Simulation summary

Compound, Space group, Method, Result
ZrRb2F6, Fm-3m, DFT (r2SCAN), calculated lowest direct band-gap energy E_dir 7.780 eV
Al5Sb3As2, Cm, optB86b-vdW, harmonic average of the effective mass of holes over crystal directions 0.201 m_0